According to DFT (r2SCAN), the (11-20) surface of KPF6 (R-3) (3.7 Å film) has an ionization energy of 9.4 eV.
At the hybrid DFT (HSE06) level, Fr2PtH2(100) (I4/mmm) (8.8 Å film) shows an ionization energy of 2.3 eV.
According to hybrid DFT (HSE06), Se substituting for S (site 2 of 2) in a sheet of W3MoS4Te4 (1 in 12) has an ionization energy of 5.4 eV.
According to r²SCAN+D4, CaO3(100) (Aea2) (11.3 Å film) has an ionization energy of 4.9 eV.
According to r²SCAN+D3(BJ), a sheet of InAlS3 (C2/m) (2 layers) has an ionization energy of 7.1 eV.
According to DFT (PBEsol), B3P2As(11-20) (P3m1) (9.8 Å film) has an ionization energy of 5.4 eV.
At the hybrid DFT (HSE06) level, the (001) surface of TaTi2O6 (P42/mnm) (8.9 Å film) shows an ionization energy of 4.7 eV.
At the HSE12 level, a thin (100)-oriented layer of Rb2NaMnF6 (about 12 Å thick, with Cl for the outermost F) shows an ionization energy of 6.9 eV.